First-principles data

| Crystal | Symmetry | Theory | Result |
|---|---|---|---|
| CrMnLi2Se4 | P2/m | r2SCAN meta-GGA | spontaneous magnetization 0.54 T; Fermi-level spin polarization 100 % |
| CuBa2IO6 | I4/mmm | r2SCAN meta-GGA | solar energy absorption of an opaque layer 80 %; VLT (10 nm film) 68 %; spectral width of the indefinite-permittivity range 0.00 eV; interband ε_2 averaged over 800–2500 nm 4.3 |
| FeLaC | C2/m | r2SCAN meta-GGA | plasma frequency 2.59 eV; Fermi velocity v_F (rms) 2.85 ×10⁵ m/s; resistivity–mean free path product (ρλ) 22.1 ×10⁻¹⁶ Ω m²; lowest Drude plasma frequency 1.44 eV; ω_p,max 3.58 eV; product of bulk resistivity and mean free path (ρ_0λ) along the optimal axis 12.0 ×10⁻¹⁶ Ω m² |
| RhSrGeSi2 | I4mm | r2SCAN meta-GGA | average Bader volume per Sr atom 17.3 Å3; average Bader volume per Rh atom 22.2 Å3; average Bader volume per Ge atom 20.9 Å3; average Bader volume per Si atom 16.6 Å3 |
| GaZnLi2 | F-43m | r2SCAN meta-GGA | reflectance at a wavelength of 450 nm 34 %; reflectance at a wavelength of 550 nm 36 %; reflectance at a wavelength of 633 nm 84 %; reflectance at a wavelength of 650 nm 86 % |
| Pt4Sr2Ge3Sb | P-4m2 | r2SCAN meta-GGA | mass per unit volume 10.4 g/cm3 |
| Sn5Co2Y4 | C2/m | r2SCAN meta-GGA | DOS at the Fermi level (SOC included) 0.46 per eV per atom |
| YPdP | P63/mmc | r2SCAN meta-GGA | plasma frequency 2.86 eV; Fermi velocity v_F (rms) 4.23 ×10⁵ m/s; resistivity–mean free path product (ρλ) 30.4 ×10⁻¹⁶ Ω m²; lowest Drude plasma frequency 2.06 eV; ω_p,max 3.18 eV; product of bulk resistivity and mean free path (ρ_0λ) along the optimal axis 26.5 ×10⁻¹⁶ Ω m² |